DFT results

The reaction O-H* + Ru(EtCp)2 → O-Ru(EtCp)* + EtCpH (Ru(EtCp)2 = bis(ethylcyclopentadienyl)ruthenium) at a full inhibitor layer of methanesulfonic acid (bound by MeSO3H + OH* → CH3SO3* + H2O; 3.4 per nm²), less one molecule per cell, on amorphous SiO2 with 4.1 OH per nm² (1.45 nm² cell, gas at 10 Pa) was studied in transition-state theory on HSE06-D3(BJ)//r²SCAN+rVV10 (remark: not checked against measurements; from a constrained structure, not a true saddle; one patch of a glass that a learned potential made; the slab has a lower form; with estimated vibrations), where its log10(net TOF / s⁻¹) at 150 °C, without competing reactions equals -30.3, its log10(net TOF / s⁻¹) at 250 °C, without competing reactions equals -25.1 and its log10(net TOF / s⁻¹) at 350 °C, without competing reactions equals -21.6.